Computed values

1. FeNiGe₂ (Pmc2₁, No. 26): PBEsol (remark: doubtful: it includes the strain energy of another functional's geometry) formation energy -0.18 eV/atom